Q: What does binary-encounter-Bethe (BEB) theory on G0W0 levels//ωB97X-D3(BJ) give for gaseous Ge(SiMe3)Cl3 (name: trichloro(trimethylsilyl)germane) (remark: not checked against measurements)?
A: The total EI cross section (12 eV) is 0.482 Å², the total EI cross section (15 eV) is 3.55 Å², the total EI cross section (20 eV) is 10.1 Å², the total EI cross section (30 eV) is 18.9 Å², the total EI cross section (50 eV) is 25.4 Å² and the total EI cross section (70 eV) is 26.3 Å².

Q: What does binary-encounter-Bethe (BEB) theory on G0W0 levels//ωB97X-D3(BJ) give for gaseous IrO2Cl2 (name: dichlorodioxoiridium) (remark: not checked against measurements)?
A: The total EI cross section (12 eV) is 0.203 Å², the total EI cross section (15 eV) is 1.48 Å², the total EI cross section (20 eV) is 4.62 Å², the total EI cross section (30 eV) is 9.18 Å², the total EI cross section (50 eV) is 13.3 Å² and the total EI cross section (70 eV) is 14.3 Å².